Calculated properties

Crystal & Case & Method & Remark & Result \\
\hline
the aqueous cleavage of the Si-Si bond of SiH2(SiH3)-SiH3 (a cluster model of silicon) by F⁻ & 2 further explicit waters, etchant at 1 mol/L, associative path & DLPNO-CCSD(T)/CBS//B3LYP-D4 plus ωB97M-V/SMD solvation & this method missed its lab check; no saddle was found, so a constrained structure stands in for it & free energy of the second transition state (Si–Si bond breaking) with respect to the isolated reactants at 25 °C 88.1 kJ mol⁻¹ \\
Ge–Ge bond cleavage by water in the Ge cluster model Ge(GeH3)(OH)2-GeH3 in the aqueous phase & pure water, 6 explicit water molecules added, direct reaction, no adduct formed & ωB97M-V/C-PCM//B3LYP-D4 & this method missed its lab check; in ωB97M-V/SMD it lies below a neighboring minimum, so is no barrier from that side & Gibbs free energy change from the isolated reactants to the second transition state (hydrogen transfer) at 25 °C 118.9 kJ mol⁻¹ \\
Si–F bond cleavage in Si(OH)3-F via acid hydrolysis with H3O⁺ in water & 6 extra explicit H2O, [etchant] = 1 M, associative pathway & LC-ωPBE-D3(BJ)/SMD//B3LYP-D4 & this method missed its lab check; in ωB97M-V/SMD it lies below a neighboring minimum, so is no barrier from that side; probably too high, as the hydronium must stay beside the bond & Gibbs free energy change from the isolated reactants to the second transition state (hydrogen transfer) at 25 °C 50.0 kJ mol⁻¹ \\
aqueous cleavage of the Ti-N bond of Ti(OH)3-NHTi(OH)3 (a cluster model of the oxidised surface of a nitride of Ti) by acetic acid & 3 additional explicit water molecules, 1 M etchant, pathway in which the metal first binds the incoming group & LC-ωPBE-D3(BJ)/SMD//B3LYP-D4 & this method missed its lab check; no saddle was found, so a constrained structure stands in for it; includes the metal's uptake of water; the metal may hold too few waters; forms with a further bridge, which can be much lower, were left out & Gibbs energy of the Ti–N cleavage transition state (TS2) at 25 °C measured from the reactants at infinite separation -23.9 kJ mol⁻¹ \\
wet chemical oxidation of the In-P bond in InP (cluster model In(OH)2(H2O)-PH2) by aqueous H2O2 & extra explicit H2O: 3, etchant: 1 mol/L, reaction type: multistep oxidation & LC-ωPBE-D3(BJ)/SMD//B3LYP-D4 & this method missed its lab check; includes the metal's uptake of water; the metal may hold too few waters & Gibbs energy of the In–O bond-forming transition state (TS2) at 25 °C measured from the reactants at infinite separation -317.3 kJ mol⁻¹; Gibbs energy of the second intermediate relative to the separated reactants (with the bond whole and a new group other than water on the metal after the oxidant has split, 25 °C) -337.1 kJ/mol; ΔG of TS3 vs. separated reactants (In-O bond forming, 2 H transfers, 25 °C) -299.8 kJ mol⁻¹ \\
HF-induced Si–Cl bond rupture in SiH3-Cl in aqueous media & 3 extra explicit H2O, [etchant] = 1 M, associative pathway & ωB97M-V/C-PCM//B3LYP-D4 & this method missed its lab check; no saddle was found, so a constrained structure stands in for it & Gibbs energy of the Si–Cl cleavage transition state (TS2) at 25 °C measured from the reactants at infinite separation 14.4 kJ mol⁻¹ \\
Ta-O bond breaking by HF2⁻(aq) in Ta2O5 modeled as a TaO(OH)2-OTaO(OH)2 cluster & 4 additional explicit water molecules, 1 M etchant, pathway in which the metal first binds the incoming group & r2SCAN-D4/SMD//B3LYP-D4 & this method missed its lab check; no saddle was found, so a constrained structure stands in for it; includes the metal's uptake of water; the metal may hold too few waters; forms with a further bridge, which can be much lower, were left out & relative Gibbs energy of TS2 (Ta-F formation and H transfer, 25 °C, separated reactants = 0) -104.6 kJ mol⁻¹ \\
H2O2 oxidation of the Si–H bond in Si(OSiH3)(SiH3)2-H in water in the presence of NH3 (cluster model of native oxide on Si) & 3 extra explicit H2O, preassociated etchant at 1 mol/L, multistep oxidation & ωB97M-V/C-PCM//B3LYP-D4 & this method missed its lab check; probably too high, as this functional overestimates saddles with a long O-O bond & Gibbs free energy change from the separate reactants to transition state 2 (O–H bond formation, Si–H and O–O bond rupture, H transfer) at 25 °C 83.8 kJ mol⁻¹ \\
In-P bond breaking by OH⁻(aq) in InP modeled as an In(OH)2(H2O)-PH2 cluster & no further explicit solvent waters, etchant at 1 M, hydrolysis pathway & PBE0-D3(BJ)/SMD//B3LYP-D4 & this method missed its lab check; in ωB97M-V/SMD it lies below a neighboring minimum, so is no barrier from that side; includes the metal's uptake of water; the metal may hold too few waters; with so few waters the separated reactants lie too high, so the etchant seems too reactive & Gibbs free energy change from the isolated reactants to the second transition state (hydrogen transfer) at 25 °C 11.6 kJ mol⁻¹ \\
attack by H2O2, with retention of its O–O bond, that ruptures the In–O bond of an InF2(H2O)-OIn(OH)2(H2O) cluster representing In2O3 in aqueous medium & 3 additional explicit water molecules, 1 M etchant, pathway in which the metal first binds the incoming group & PBE0-D3(BJ)/SMD//B3LYP-D4 & this method missed its lab check; in ωB97M-V/SMD it lies below a neighboring minimum, so is no barrier from that side; includes the metal's uptake of water; the metal may hold too few waters; forms with a further bridge, which can be much lower, were left out & Gibbs free energy change from the isolated reactants to the second transition state (hydrogen transfer) at 25 °C -50.5 kJ mol⁻¹ \\
the aqueous cleavage of the Ta-O bond of TaO(OH)2-OTaO(OH)2 (a cluster model of Ta2O5) by HF & 2 further explicit waters, etchant at 1 mol/L, a path on which the metal first binds the new group & ωB97M-V/C-PCM//B3LYP-D4 & this method missed its lab check; the vibrations don't confirm a saddle; includes the metal's uptake of water; the metal may hold too few waters; forms with a further bridge, which can be much lower, were left out & Gibbs energy of the Ta–O cleavage transition state (TS2) at 25 °C measured from the reactants at infinite separation -54.5 kJ mol⁻¹ \\
the aqueous cleavage of the In-O bond of In(OH)2(H2O)-OZn(OH)(H2O)2 (a cluster model of an oxide of In, Ga, Zn or Sn, such as IGZO or ITO) by oxalic acid & 3 further explicit waters, etchant at 1 mol/L, a path on which the metal first binds the new group & PBE0-D3(BJ)/SMD//B3LYP-D4 & this method missed its lab check; includes the metal's uptake of water; the metal may hold too few waters; forms with a further bridge, which can be much lower, were left out & Gibbs energy of the In–O bond-forming transition state (TS2) at 25 °C measured from the reactants at infinite separation -75.6 kJ mol⁻¹; ΔG‡ for In-O cleavage with H transfer via TS3 measured from the separated reactants at 25 °C -60.1 kJ mol⁻¹ \\